Calculated properties

- trigonal In3Al2BP6 (P3m1, No. 156), P = 1.5 GPa: r2SCAN ΔV/V -1.783 %
- trigonal NaCrSe2 (P-3m1, No. 164), P = 1.5 GPa: PBEsol ΔV/V -2.633 %